According to HSE06 on r2SCAN geometries, cubic BAs (#216) (in compression along [100], other stresses relaxed) (remark: not checked against measurements) has an ideal compressive strength (estimated at r2SCAN's peak strain) of 34.4 GPa.

According to RPBE, ZrN (Fm-3m) (in compression along [100], other stresses relaxed) (remark: not checked against measurements; in r2SCAN an instability sets in before the peak) has an ideal compressive strength (first peak of the true stress) of 313.9 GPa and an engineering compressive strain at the peak stress of 22.8 %.

At the DFT-r2SCAN level, tetragonal TiAl intermetallic (#123) (L10 structure, in compression along [100], other stresses relaxed) (remark: not checked against measurements; run without spin, though a magnetic state lies lower at the highest stress) shows an ideal compressive strength (first peak of the true stress) of 11.1 GPa, an engineering compressive strain at the peak stress of 14 % and a ratio of the ideal strength to the Young's modulus of 0.084.